DFT results

DFT-r2SCAN gives a neutral W monovacancy (VW) (site 1 of 2) in orthorhombic W2MoReS8 (Pmm2) (vs. pure elements, 24 atoms/cell) (remark: doubtful: it includes the strain energy of another functional's geometry) a formation energy of 6.11 eV.
DFT (LDA) predicts that a neutral K monovacancy (VK) (site 2 of 3) in monoclinic K6Si2O7 (P21/c) (vs. pure elements, 30 atoms/cell) (remark: doubtful: it includes the strain energy of another functional's geometry) has a formation energy of 3.70 eV.
DFT-PBEsol gives a neutral Sn monovacancy (VSn) in orthorhombic AgCu2Sn (Cmcm) (vs. pure elements, 32 atoms/cell) (remark: doubtful) a formation energy of 1.45 eV.
PBE+D3(BJ) predicts that a neutral S monovacancy (VS) (site 4 of 4) in orthorhombic ordered W0.75Mo0.25S2 (Pmm2) (vs. pure elements, 24 atoms/cell) has a formation energy of 3.48 eV.